First-principles data

[r2SCAN] CaBaF4 (space group I41/amd), keeping the SrCaF4 lattice: lowest zone-center optical phonon frequency (negative if imaginary) = 116.7 cm-1
[EAM (force field)] Al3CuTi4 (space group P4/mmm): lowest zone-center optical phonon frequency (negative if imaginary) = 54.80 cm-1